An O atom (neighbours Ga at 1.82 Å (which has 4 O), Ga at 1.85 Å (4 O), Zn at 2.16 Å (3 O); 2.55 Å from the defect) at an O vacancy holding one H (charge -1; as H on metal; the missing O was bonded to 4 Zn; nearest metals Zn at 1.6 Å, Zn at 1.8 Å, Zn at 1.8 Å, Zn at 2.3 Å and Zn at 3.1 Å) in amorphous In-Ga-Zn-O (In:Ga:Zn = 1:3:6) was studied in LAK ΔSCF on r2SCAN geometries (remark: not checked against measurements; a learned potential made the glass; metals trap two of the electrons, and in HSE06 such forms are almost never as stable as charge +1; without the cell's charged background, about 0.2 eV higher per unit of positive charge), where its EB(O 1s) − ⟨EB(O 1s, defect-free film)⟩ equals 0.07 eV.
An O atom (neighbours Ga at 1.88 Å (which has 6 O), In at 2.20 Å (5 O), In at 2.25 Å (6 O), In at 2.26 Å (6 O); 2.52 Å from the defect) at interstitial H (charge -1; as H on metal; nearest metals In at 1.8 Å, In at 1.9 Å, In at 3.0 Å, In at 3.1 Å and In at 3.1 Å) in amorphous ternary oxide containing indium and gallium in a mole ratio of 3 to 1 was studied in LAK ΔSCF on r2SCAN geometries (remark: not checked against measurements; a learned potential made the glass; usually not the lowest form at this charge; without the cell's charged background, about 0.2 eV higher per unit of positive charge), where its EB(O 1s) − ⟨EB(O 1s, defect-free film)⟩ equals -0.46 eV.
Within PBEsol ΔSCF on HSE06 geometries, an O atom (bonded to 1 Si at 1.65 Å and 2 Hf at 2.09 to 2.58 Å; 3.5 Å from the defect's centre; 0.9 Å into the amorphous SiO2 from the interface) at interstitial H (charge +1; 2.0 Å into the amorphous SiO2 from the interface) in a stack of amorphous Hf0.5Zr0.5O2 on amorphous SiO2 (remark: atoms' shifts narrowly missed their lab check; one small model of the interface; not converged with the cell's size) is found to have an O 1s CLS vs. the same atom with the defect absent of 0.31 eV and a ΔEB^initial(O 1s) vs. the same atom without the defect of 0.31 eV.
Within HSE06 ΔSCF, an O atom (bonded to 1 H at 0.99 Å, 1 Al at 1.79 Å and 1 Ga at 2.04 Å; bonded to the added H; 0.8 Å into the amorphous InGa3Zn2O8 from the interface) at interstitial H (charge +1; 1.6 Å into the amorphous InGa3Zn2O8 from the interface) in a stack of a-Al2O3-coated a-InGa3Zn2O8 (remark: atoms' shifts narrowly missed their lab check; one small model of the interface) is found to have an O 1s CLS vs. the same atom with the defect absent of 1.95 eV.
Within LAK ΔSCF on r2SCAN geometries, an added O atom (bonded to 1 Al at 1.82 Å and 3 W at 2.02 to 2.36 Å; 1.3 Å outside the electrode's outer plane) at interstitial O (1.3 Å outside the electrode's outer plane) in a stack of a-Al2O3 between two W(110) contacts (6.2 extra O/nm²) (remark: atoms' shifts narrowly missed their lab check; one small model of the interface; the stack has a lower, rebuilt form; the shift's zero is unsure by a few tenths of an eV) is found to have an O 1s binding energy shift with respect to the average in defect-free amorphous Al2O3 at 3–5.5 Å from the metal of -0.92 eV.
An O atom (in C9H21O3Ti; bonded to C and Ti, and to Zn of the surface) of the adsorbed product of the step O-H* + Ti(OiPr)4 → O-Ti(OiPr)3* + iPrOH on hydroxylated wurtzite ZnO(0001) with a bridging OH density of 5.6 × 10¹⁴ cm⁻² (adsorbed at a surface density of 0.92 × 10¹⁴ per cm²) was studied in HSE06 ΔSCF on r2SCAN+rVV10 geometries (remark: not checked against measurements; the slab has an unscreened polarization field; the product may have lower forms), where its ΔBE of O 1s with respect to O bonded to C and Ti in isolated gas-phase titanium tetraisopropoxide equals -2.24 eV.
Within LAK ΔSCF on r2SCAN geometries, an O atom (neighbours Ga at 1.84 Å (which has 4 O), Ga at 1.94 Å (6 O), Ga at 2.02 Å (6 O), Ga at 2.22 Å (5 O)) in amorphous Ga2O3 (sample 8, generated by quenching, no defect introduced) (remark: not checked against measurements; a learned potential made the glass) is found to have an EB(O 1s) − ⟨EB(O 1s, defect-free film)⟩ of -0.15 eV.
Within HSE06 ΔSCF, an O atom (bonded to 2 Si at 1.63 Å with an angle of 167°; 4.5 Å from the defect's centre; 0.1 Å into the Si from the Si/SiO2 interface at the channel's lower face) at an O vacancy (charge 0; 1.7 Å into the amorphous SiO2 from the SiO2/Hf0.5Zr0.5O2 interface nearest the channel's lower face) in a stack of Hf0.5Zr0.5O2/SiO2/Si(001) (remark: atoms' shifts narrowly missed their lab check; one small model of the interface) is found to have an O 1s CLS vs. the same atom with the defect absent of -0.03 eV.
An O atom (in H3OSi; bonded to H and Si, and to Hf of the surface) of the adsorbed product of the step O-SiH2(NEt2)* + H2O → O-SiH2(OH)* + HNEt2 (earlier: SiH2(NEt2)2 binds at O-H and loses NEt2 as HNEt2) on OH-terminated m-HfO2(-111) (terminal OH: 2.3 nm⁻², bridging OH: 2.3 nm⁻²) (adsorbed at a surface density of 0.76 × 10¹⁴ per cm²) was studied in PBEsol ΔSCF on r2SCAN+rVV10 geometries (remark: not checked against measurements; the product may have lower forms), where its ΔBE(O 1s) vs. gas-phase H2O (reference O bonded to 2 H) equals -2.14 eV.
Within LAK ΔSCF on r2SCAN geometries, an O atom (neighbours Ga at 1.86 Å (which has 5 O), Ga at 1.89 Å (3 O), In at 2.11 Å (5 O); 2.44 Å from the defect) at an O vacancy (charge 0; the missing O was bonded to 3 Ga; nearest metals Ga at 1.4 Å, Ga at 1.6 Å, Ga at 2.8 Å, Ga at 3.2 Å and Ga at 3.4 Å) in amorphous ternary oxide containing indium and gallium in a mole ratio of 1 to 5 (remark: not checked against measurements; a learned potential made the glass) is found to have an EB(O 1s) − ⟨EB(O 1s, defect-free film)⟩ of -0.17 eV.
Within r2SCAN ΔSCF on HSE06 geometries, an O atom (bonded to 2 Ga at 1.86 to 1.91 Å, 1 Zn at 1.93 Å and 1 In at 2.27 Å; 4.5 Å from the defect's centre; 4.8 Å into the amorphous InGaZnO4 from the interface) at an O vacancy with added 2 H (charge +2; 5.1 Å into the amorphous InGaZnO4 from the interface) in a stack of a-HfO2-coated a-InGaZnO4 (remark: atoms' shifts narrowly missed their lab check; one small model of the interface; includes a wider rearrangement of the stack; the passivant doesn't stay bonded at the defect) is found to have an O 1s CLS vs. the same atom with the defect absent of 0.71 eV.
Within PBEsol ΔSCF on HSE06 geometries, an O atom (bonded to 1 Zn at 1.96 Å and 2 In at 2.09 to 2.11 Å; 1.5 Å from the defect's centre; 2.3 Å into the amorphous InGaZnO4 from the interface) at a Ga vacancy with added H (charge -2; 3.0 Å into the amorphous InGaZnO4 from the interface) in a stack of amorphous SiO2 on amorphous InGaZnO4 (remark: atoms' shifts narrowly missed their lab check; one small model of the interface; includes a wider rearrangement of the stack) is found to have an O 1s core-level shift with respect to the mean binding energy in the interior of a-InGaZnO4 without the defect of -0.36 eV, an initial-state (IS) core-level shift ΔEIS of O 1s, with the mean binding energy inside the defect-free amorphous InGaZnO4 taken as zero of -0.51 eV and a final-state contribution to the O 1s core-level shift relative to the mean line inside defect-free amorphous InGaZnO4 of 0.15 eV.
Within LAK ΔSCF on r2SCAN geometries, the O atom (of those within 4 Å) whose 1s level changes most at an O vacancy (charge +2) in amorphous In-Ga-Zn-O (In:Ga:Zn = 2:1:2) (remark: not checked against measurements; a learned potential made the glass; without the cell's charged background, about 0.2 eV higher per unit of positive charge; some sites include a lasting rearrangement of the glass) is found to have an O 1s core-level shift (CLS) averaged over 31 sites and referenced to the mean O binding energy in the defect-free film of 0.38 eV, an O 1s core-level shift (CLS) from the mean O 1s BE of the defect-free film, minimum across 31 sites of -0.71 eV, an O 1s BE shift vs. the defect-free film's O mean (highest of 31 sites) of 1.10 eV, a ΔBE(O 1s) vs. the defect-free film's O mean, avg. of the 3 sites bonded to 2 In + 1 Ga of 0.46 eV, an average O 1s chemical shift for oxygen bonded to 2 In, 1 Ga and 1 Zn (5 sites, relative to the mean oxygen binding energy in the defect-free film) of 0.56 eV and a ΔBE(O 1s) vs. the defect-free film's O mean, avg. of the 3 sites bonded to 2 In + 2 Zn of -0.07 eV.
Within LAK ΔSCF on r2SCAN geometries, an O atom (neighbours Ga at 1.86 Å (which has 4 O), Ga at 1.96 Å (4 O), In at 2.06 Å (6 O); 3.01 Å from the defect) at an O vacancy with one H 2.1 Å away (charge -1; as H on metal; the missing O was bonded to 2 In and 1 Ga; the metals nearest to the vacant site are Ga at 1.6 Å, In at 2.0 Å, In at 2.2 Å, In at 3.7 Å and Ga at 3.7 Å) in amorphous ternary oxide containing indium and gallium in a mole ratio of 1 to 1 (remark: not checked against measurements; a learned potential made the glass; it may ionize in a larger cell; metals trap two of the electrons, and in HSE06 such forms are almost never as stable as charge +1; without the cell's charged background, about 0.2 eV higher per unit of positive charge) is found to have an EB(O 1s) − ⟨EB(O 1s, defect-free film)⟩ of -0.54 eV.
An O atom (bonded to 1 H at 0.97 Å and 3 Al at 1.98 to 2.10 Å; bonded to the added H; 1.7 Å into the amorphous Al2O3 from the interface) at an O vacancy with added 2 H (charge +4; 0.1 Å into the amorphous InGaZn4O7 from the interface) in a stack of a-Al2O3-coated a-InGaZn4O7 was studied in PBEsol ΔSCF on HSE06 geometries (remark: atoms' shifts narrowly missed their lab check; one small model of the interface; includes a wider rearrangement of the stack; the passivant doesn't stay bonded at the defect), where its O 1s core-level shift with respect to the mean binding energy in the interior of a-Al2O3 without the defect equals 2.60 eV, its initial-state (IS) core-level shift ΔEIS of O 1s, with the mean binding energy inside the defect-free amorphous Al2O3 taken as zero equals 2.52 eV and its final-state contribution to the O 1s core-level shift relative to the mean line inside defect-free amorphous Al2O3 equals 0.08 eV.
An O atom (in H5O3Si2; bonded to H and O; accepting an H bond from O, donating an H bond to O) of the adsorbed product of the step O-SiH2(SiH3)* + O3 → O-SiH(SiH3)(OOOH)* (earlier: Si3H8 binds at O-H and loses SiH3 as SiH4) on (101) face of alpha-cristobalite SiO2 carrying 4.9 hydroxyls per square nanometre as single silanols (adsorbed at a surface density of 0.61 × 10¹⁴ per cm²) was studied in HSE06 ΔSCF on r2SCAN+rVV10 geometries (remark: not checked against measurements; the product may have lower forms; less sure, as electrons probably drifted into a level that the hole pulls down), where its O 1s binding energy shift relative to O bonded to O in gas-phase O3 equals -2.26 eV.